β-Si3N4 [P63/m], O on N's site next to a vacancy of N, charge -1, spin 1/2, on the N site with 3 Si at a mean 1.73 Å and the N site with 3 Si at a mean 1.74 Å, about Cs symmetry, nucleus: O with 2 Si at 1.64 to 1.65 Å, part of the defect, 2.77 Å from the atom with the most spin by HSE06 → N_p↑ − N_p↓ in the atom's PAW sphere 0.009 electrons
gaseous SeH(vinyl), name: hydrido(vinyl)selenium by CCSD(T)//ωB97X-D3(BJ) (remark: not checked against measurements; the ion is at best metastable) → adiabatic electron affinity -0.78 eV, anion VDE 0.94 eV
Sr₂Rh₅B₄ [Fmmm, No. 69], structure optimized with r2SCAN, axes chosen so that c > b > a by HSE06 → mean Fermi velocity v_F 5.11 ×10⁵ m/s
Al₂O₃ [R3̄c, No. 167], corundum phase, [101̄0] compression, transverse and shear stresses relaxed by r2SCAN (remark: past the first instability in r2SCAN) → ρv² of the softest acoustic phonon as q → 0 (compressive strain ε = 20%) -18.0 GPa, ρv² of the softest acoustic phonon as q → 0 (compressive strain ε = 22%) -43.6 GPa, ρv² of the softest acoustic phonon as q → 0 (compressive strain ε = 25%) -87.0 GPa
loss of H⁺ from [Te(OH)₃(H₂O)₂]⁺ to give [TeO(OH)₂(H₂O)₂] in water by r²SCAN-D4/SMD//B3LYP-D4 with 12 explicit outer waters (remark: the same calculation in ωB97M-V/SMD missed its lab check; the method's mean absolute error on like measurements is 2.6 log units) → acidity constant pK_a at 25 °C 0.3
monoclinic ZrO2 [P21/c], Cl on O's site next to interstitial F, charge +2, on the O site with 3 Zr at 2.05 to 2.16 Å, atom: Cl with 2 O at 1.78 to 2.05 Å and 5 Zr at 2.47 to 3.23 Å, part of the defect by r²SCAN ΔSCF (remark: such values missed their lab check, which had only other elements) → Cl 2p XPS chemical shift vs. Cl on the O site (q = +1) 1.82 eV, Cl 2p initial-state CLS vs. Cl_O (q = +1) 2.20 eV, Cl 2p XPS shift due to final-state effects (referenced to chlorine substituting for oxygen in the +1 charge state) -0.38 eV
Si₄O₅N₂ layer on the (001) surface of silicon, O atom (bonded to 3 Si at 1.76 to 1.79 Å; 2.5 Å from the defect's centre; 2.3 Å into the Si from the interface) at interstitial H (charge +1; 0.9 Å into the Si from the interface) in a stack by PBEsol ΔSCF on HSE06 geometries (remark: atoms' shifts narrowly missed their lab check; one small model of the interface) → O 1s core-level shift relative to the same atom in the defect-free structure 1.99 eV, initial-state contribution to the O 1s core-level shift relative to the same atom without the defect 2.17 eV, final-state contribution to the O 1s core-level shift relative to the same atom without the defect -0.18 eV
rutile polymorph of TiO₂, (111) film at +3% biaxial strain, space group Cc, the ideal rutile cell's axes a ≤ b by r²SCAN+rVV10 (remark: this method missed its lab check; functionals disagree on how polar it is; the cell is polar, so this may be a frozen ferroelectric's response; r2SCAN+rVV10 missed a lab check of how strain shifts anatase's soft mode; undoped rutile TiO2 comes out much too soft) → soft-mode frequency along the a axis 99 cm-1, soft-mode frequency ω_s in the b direction 99 cm-1, frequency of the soft mode polarized along c 76 cm-1, Δε_soft/ε_ion along a 0.20, soft-mode share of the b-axis lattice permittivity 0.20, ratio of the soft-mode dielectric strength to the ionic permittivity along c 0.39
gaseous GeCl4(NH3), name: amminetetrachlorogermanium by B2GP-PLYP-D3(BJ)//ωB97X-D3(BJ) (remark: not checked against measurements; DFT may falsely share the charge between the ion's pieces) → IE_ad (cation made up of loosely associated fragments) 9.52 eV
baddeleyite-type HfO₂, B interstitial, N↑ − N↓ equivalent to 1 μB at q = +2 and 0 μB at q = +1, higher-lying local minimum at q = +1 by r2SCAN (remark: one charge is never the lowest (negative U); the host also self-traps holes; such energies were too low in their lab check) → classical (Franck-Condon) emission energy for radiative hole capture at charge +1 1.47 eV, vertical optical transition energy for hole ionization at q = +2 4.23 eV
*Ru(C₂H₅) → *Ru(CH₃CH) + *H over Ru(0001) by rev-vdW-DF2 (remark: this method puts whole depositions too far uphill) → ΔE_rxn (species adsorbed separately) -0.18 eV
clean Mo(110), reaction MoCl5 → MoCl4* + Cl* at a full inhibitor layer of 1-hexyne (bound by BuCCH → C6H9* + ½ H2; 5.9 per nm²), in-plane cell area 1.54 nm², pressure of the gas 10 Pa by transition-state theory on rev-vdW-DF2//r²SCAN+rVV10 (remark: not checked against measurements; a structure isn't fully relaxed; from a constrained structure, not a true saddle; the adsorbed precursor is ionized, so this holds only at about one per cell; the top may be a constrained point on the way into the layer; with estimated vibrations) → Arrhenius activation energy referenced to the adsorbed state at 400 °C 3.75 eV, base-10 logarithm of the unimolecular rate constant from the adsorbed state in s⁻¹ at 400 °C -16.1
reaction Al(acac)(CH3)* → Al(acac)* + CH3* on Cu(111), acac: acetylacetonate by harmonic transition-state theory on r²SCAN+rVV10//rev-vdW-DF2 (remark: the same calculation in rev-vdW-DF2 missed its lab check on barriers) → lg(k_fwd/s⁻¹) at 200 °C 0.5, lg(k_fwd/s⁻¹) at 300 °C 2.5, lg(k_fwd/s⁻¹) at 400 °C 3.9, log10 of the reverse rate coefficient in s⁻¹ per surface site at 300 °C, for unit coverages of the reacting species 8.9
a-InGaZnO₄ obtained at a quenching rate of 3 K ps⁻¹, Zn atom (bonded to 4 O; 2.36 Å from the defect) at interstitial H (charge +1; as a hydroxyl; nearest metals Zn at 2.4 Å, Zn at 2.5 Å, In at 2.6 Å, Ga at 2.9 Å and In at 3.0 Å) by r2SCAN (remark: not checked against measurements; a learned potential made the glass; includes a lasting rearrangement of the glass; without the cell's charged background, about 0.2 eV higher per unit of positive charge; with the core hole its sign may differ) → initial-state chemical shift of the Zn 1s binding energy from its mean in the defect-free film 0.13 eV, initial-state Zn 1s core-level shift (CLS) from the same atom's binding energy in the pristine structure 0.07 eV
Ce-doped t-Hf₀.₅Zr₀.₅O₂ (P42/nmc, 9.38% Ce on cation sites), 0 GPa, Zr₁₅Hf₁₄Ce₃O₆₄ quasirandom supercell, single configuration by r²SCAN+rVV10 → effective CN of Ce 7.7, mean Ce bond length 2.301 angstrom, effective CN of Hf 6.5, mean Hf bond length 2.139 angstrom, effective CN of Zr 6.8, mean Zr bond length 2.162 angstrom
reaction Ir(EtCp)(cod)* + O* → Ir(cod)* + cyclo[C(CH2CH3)(O)CHCHCHCH]* on Ir(111) precovered with 5.0 O per nm², 1.61 nm² cell, cod: 1,5-cyclooctadiene by RPBE//rev-vdW-DF2 (remark: only an estimate, as no saddle converged; DFT didn't follow the whole path) → activation barrier from reactants adsorbed at infinite separation 2.40 eV
amorphous mixed oxide of indium, gallium and zinc in the atomic proportions 4:2:3, O atom (bonded to 2 In and 1 Ga; 2.77 Å from the defect) at interstitial H (charge -1; as H on metal; nearest metals Ga at 1.8 Å, In at 1.8 Å, Zn at 2.5 Å, In at 2.8 Å and Ga at 2.8 Å) by r2SCAN (remark: not checked against measurements; a learned potential made the glass; usually not the lowest form at this charge; without the cell's charged background, about 0.2 eV higher per unit of positive charge; with the core hole its sign may differ) → initial-state chemical shift of the O 1s binding energy from its mean in the defect-free film 0.02 eV, initial-state O 1s core-level shift (CLS) from the same atom's binding energy in the pristine structure 0.00 eV
fragmentation of adsorbed CCCHCO into CHCC and CO adspecies on Si-terminated CoSi₂(111) by harmonic transition-state theory on optB88-vdW//rev-vdW-DF2 (remark: the same calculation in rev-vdW-DF2 missed its lab check on barriers) → lg(k_fwd/s⁻¹) at 200 °C 3.1, lg(k_fwd/s⁻¹) at 300 °C 5.0, lg(k_fwd/s⁻¹) at 400 °C 6.3, log10 of the reverse rate coefficient in s⁻¹ per surface site at 300 °C, for unit coverages of the reacting species 3.3
YAl3N4 [Cm], Co on Al's site, an ordered alloy, on the 2a site with 4 N neighbours at a mean 1.96 Å by r²SCAN with HSE06 band edges (remark: this method missed its lab check on levels) → E_ZPL (electron capture, initial charge 0) 1.92 eV, lattice relaxation energy for electron capture by the 0 charge state 0.57 eV, mean phonon energy E_ph for capture of an electron by the 0 charge state 74 meV, lower-bound Huang-Rhys factor for capture of an electron by the defect with charge 0 7.7, classical nonradiative multiphonon (NMP) barrier for electron capture in charge state 0 0.80 eV, emission FWHM at 300 K for electron capture in charge state 0 0.51 eV
*CHC → *C2 + *H over W(110) by optB88-vdW//rev-vdW-DF2 (remark: the same calculation in rev-vdW-DF2 missed its lab check) → forward barrier E_a,fwd, referenced to the adsorbed reactant 1.04 eV
O at the Mo(110)/TaN(0001) coincidence interface with Ta-terminated WC-type TaN, solute coverage 1 atom per 1.05 nm², 15:14 coincidence cell, 0.4° rotation, TaN strained 1.4% and -0.7% by r2SCAN (remark: this method missed its lab check; an idealized interface, with no sites tried inside the TaN; the host has moments that may be an artifact) → solute-induced change in the work of separation per solute atom in the Rice-Wang model, solute on the TaN side after fracture (negative = embrittling) -2.90 eV, change in work of separation per unit area, solute on the TaN fracture surface -0.44 J/m^2
a-SiO₂ (4.1 OH/nm²), reaction O-H* + Ru(C6H6)(chd) → O-Ru(C6H6)(chd·H)* (Ru(C6H6)(chd) = (benzene)(1,3-cyclohexadiene)ruthenium), in-plane cell area 1.45 nm², pressure of the gas 10 Pa by transition-state theory on optB88-vdW//r²SCAN+rVV10 (remark: r2SCAN+rVV10 missed its lab check on sticking probabilities; a lower path may exist; one patch of a glass that a learned potential made; the product can fall back, so it assumes a further step that takes 1 s; the slab has a lower form) → log10(r_net / s⁻¹) per site at 150 °C, competing reactions neglected 2.8, log10(r_net / s⁻¹) per site at 250 °C, competing reactions neglected -0.4, log10(r_net / s⁻¹) per site at 350 °C, competing reactions neglected -2.7, log10(r_net / s⁻¹) per site at 450 °C, competing reactions neglected -4.5
amorphous In-Ga-Zn oxide (In:Ga:Zn = 5:1:3), O atom (of a hydroxyl; neighbours In at 2.18 Å (which has 6 O), In at 2.19 Å (6 O), In at 2.27 Å (5 O); H at 0.984 Å; 0.98 Å from the defect) at interstitial H (charge +1; as a hydroxyl; nearest metals In at 2.3 Å, In at 2.5 Å, In at 2.6 Å, Ga at 2.6 Å and In at 3.2 Å) by r2SCAN (remark: such values missed their lab check; a learned potential made the glass) → ¹⁷O C_Q -4.95 MHz, electric field gradient asymmetry parameter 0.41
a 6-atom Ru cluster on monolayer MoS2, lowest heaped or upright form by r²SCAN+rVV10 (remark: its magnetic state differs between methods) → minimum Ru–Ru distance within the cluster 2.47 angstrom, minimum distance to surface S atoms 2.19 angstrom, net Bader charge of the cluster 0.96 e, net spin magnetisation of the cluster by Hirshfeld partitioning 9.3 μ_B, adhesion energy of the cluster to the support, without cluster relaxation energy (positive = attractive) 6.65 eV